First-principles data

With LAK on r²SCAN geometries, we obtain for an O atom (bonded to 1 In and 3 Zn; 3.34 Å from the defect) at an O vacancy (charge +2; the missing O was bonded to 2 In and 1 Zn; nearest metals In at 2.2 Å, In at 2.4 Å, Zn at 2.6 Å, Zn at 3.7 Å and Zn at 3.7 Å) in low-density a-InGaZnO$_{4}$ (ρ = 5.53 g/cm³) (remark: such values missed their lab check; a learned potential made the glass; the sign means little, as η is near 1) an oxygen-17 quadrupolar coupling C_Q of -2.59 MHz.